Simulation summary

## NiPtAs$_4$ (nickel platinum arsenide) (P2$_1$/c), tin dopant on an arsenic site (Sn$_{As}$) (next to 1 As, 2 Ni and 1 Pt), substituted fraction x = 1/16
DFT-PBE results
density of states within about 0.4 eV of the Fermi energy: 0.263 states/eV per atom

## WMo intermetallic (C2/m), neutral tungsten-on-molybdenum antisite defect (W$_{Mo}$) (next to 4 Mo and 4 W), 24-atom supercell
DFT-PBEsol results
density of states within about 0.4 eV of the Fermi energy: 0.557 states/eV per atom

## Ba$_2$NbTiO$_6$ (barium niobium titanium oxide) (P4/mmm), cesium dopant on a barium site (Cs$_{Ba}$), substituted fraction x = 1/6
DFT-PBE results
density of states within about 0.4 eV of the Fermi energy: 0.176 states/eV per atom

## GaAlNAs (P3m1), neutral aluminum-on-gallium antisite defect (Al$_{Ga}$), 36-atom supercell
PBE+D3(BJ) results
remark: doubtful
density of states within about 0.4 eV of the Fermi energy: 0.120 states/eV per atom

## TiPtSe$_3$Te, arsenic dopant on a tellurium site (As$_{Te}$) in a sheet, x_As = 25%
DFT-r2SCAN results
density of states within about 0.4 eV of the Fermi energy: 0.165 states/eV per atom

## HfTiSi$_2$ (hafnium titanium silicide) (Pmc2$_1$), tantalum dopant on a titanium site (Ta$_{Ti}$), x_Ta = 25%
PW91 results
remark: doubtful: the average over energy may be far from the value at the Fermi level itself, and can even change the other way
density of states within about 0.4 eV of the Fermi energy: 0.373 states/eV per atom

## Ga2PN (P3m1)
DFT-PBEsol results
density of states within about 0.4 eV of the Fermi energy: 0.079 states/eV per atom

## SnC2Si2 (Cm)
MS2 results
density of states within about 0.4 eV of the Fermi energy: 0.220 states/eV per atom